crystal, system, method, remark, axial ⁹¹Zr hyperfine coupling b (A∥ = a + 2b) [MHz]
monoclinic zirconia, "substitutional N on the O site paired with substitutional Cl on the O site, charge -1, spin 1/2, on the O site with 4 Zr at a mean 2.21 Å and the O site with 3 Zr at a mean 2.09 Å, about C1 symmetry, nucleus: Zr with 7 O at 2.04 to 2.31 Å, 3.27 Å from the atom with the most spin", DD-PBE0 on HSE06 geometries, "hardly checked against measurements for such a metal; the orbital term is left out, and may be large; the isotropic part lacks core polarization", -0.73